Simulation summary

ordered GeSe$_{0.25}$Te$_{0.75}$ [Cm, No. 8], -3.6% biaxial strain parallel to (001) / DFT (LDA) (remark: doubtful: the gap is so narrow that the bands may be crossed or inverted) / theoretical band gap: 0.10 eV